Calculated properties

Within PBEsol, Pd10CdGaAs2 (Pmmm) (+0.5% biaxial strain in the (100) plane) is found to have a volume of 15.5 Å3/atom.